DFT results

At the r²SCAN+rVV10 level, Cs5SbS4Br2 [Amm2, no. 38] shows a Bader partial charge averaged over Cs sites of 0.82 e, a Bader partial charge averaged over Sb sites of 1.68 e, a Bader partial charge averaged over S sites of -1.03 e and a Bader partial charge averaged over Br sites of -0.83 e.
At the r²SCAN level, Hf3Ti4Bi2 [C2/m, no. 12] shows a calculated E_g of 0.0 eV.
At the HSE level, Ba3SrSi8O8N8 [P1, no. 1] shows a calculated min. direct gap of 5.33 eV and a calculated band gap including spin-orbit coupling of 5.33 eV.
According to r²SCAN, LuAgSi [P-62m, no. 189] has a CIELAB lightness L* of 74, a CIELAB a* of 0.00, a b* of -1 and a CIELAB chroma C* of 1.